We ran HSE06 on interstitial F next to interstitial H in α-quartz SiO2 (P3221) (charge -1, spin 1/2, about C1 symmetry, nucleus: O with 2 Si at 1.60 to 1.62 Å, 2.57 Å from the atom with the most spin, the lower in isotropic coupling's size of 2 such) (remark: this charge is never the stable one) and found that its principal component of A(¹⁷O) with the smallest absolute value is -3.49 MHz, its ¹⁷O HFC principal value A$_{ii}$ (second largest in magnitude) is -3.58 MHz, its principal component of A(¹⁷O) with the largest absolute value is -10.8 MHz and its core contribution to the ¹⁷O Fermi contact term is 1.60 MHz.

We ran HSE06-D3(BJ)//r2SCAN+rVV10 with a ωB97M-V cluster correction on the reaction I* + H* → HI(g) (recombinative desorption) at the two atoms of one dimer (Ge-I and Ge-H) on Si(001)-(2×1) with all other surface sites capped by H (2.36 nm² cell) (remark: r2SCAN+rVV10 missed its lab check on barriers; a lower path may exist; a spin crossing wasn't calculated) and found that its ΔE‡_overall, largest rise from any state to a subsequent one, desorption step included is 2.61 eV.

When Ni(CH$_2$CHCH$_2$)$_2$ adsorbed on the Ni/Si termination of NiSi(111) is calculated with rev-vdW-DF2, the ΔZPVE on adsorption is 0.03 eV, the q$_{Bader}$(ads) is -1.17 e, the ΔΦ$_{ads}$ at an area of 1.16 nm² per adsorbate is -0.84 eV and the ω$_{max}$ of the adsorbate (harmonic) is 3107 cm^-1.

We ran GGA-PBEsol on the [$\bar{1}$11] step on the (211) surface of Mo (Im$\bar{3}$m, #229) (unreconstructed, one layer high, from the vicinal (734) surface with terraces 15.5 Å wide, mean over the Mo atoms with 12 neighbours within 3.25 Å) and found that its displacement Δz from the ideal bulk site along the outward normal of the vicinal surface is 0.04 Å, its average relative bond-length change Δd/d$_{bulk}$ is -0.8 % and its centroid of the occupied d-projected DOS with respect to E$_F$ is -2.58 eV.

We ran ωB97M-V//ωB97X-D3(BJ) on the gas-phase dissociation AlMe2(CH2tBu)⁺ → AlMe2 + CH2tBu⁺ (rearranged) (remark: not checked against measurements) and found that its energy change on dissociation at 0 K is 1.68 eV.

We ran rev-vdW-DF2 on r2SCAN+rVV10 geometries on single In atom on suspended single-layer GaS with one V_S in the top face (remark: not checked against measurements) and found that its energy barrier for penetration through the sheet from above, measured from the landing site is 2.54 eV and its ΔE‡ for upward passage through the sheet, relative to the landing site on the lower face is 2.45 eV.

We ran PBE0-D3(BJ) on r2SCAN+rVV10 geometries on one CO molecule in vitreous Si$_4$O$_5$N$_2$ (at one cell's bottleneck, in a ring of 7 Si, 3 N and 4 O atoms, centred 2.12 Å from the nearest atom of the undisturbed glass, closest contact C to O 2.42 Å) (remark: not checked against measurements; a learned potential made the glass; for the intact gas, which may also react with the glass) and found that its permeation barrier (highest point on the lowest-barrier path through the glass, relative to the free gas) is 2.04 eV and its overall diffusion barrier along the optimal minimum-energy path (MEP) through the glass, referenced to the lowest-energy site is 2.18 eV.

We ran PBE0-D3(BJ)//ωB97X-D3(BJ) on gas-phase dissociative attachment (e + MoH(CO)$_3$ → CO + MoH(CO)$_2$⁻) (remark: not checked against measurements; a ground state's spin is unsure) and found that its thermodynamic threshold energy at 0 K is 0.04 eV.